Computed values

Ag self-diffusion along the Σ5 (210)[001] symmetric tilt boundary in fcc Ag by GGA-PBEsol (remark: the same calculation in r2SCAN missed its lab check) => diffusion activation energy along [001], including any defect formation 0.64 eV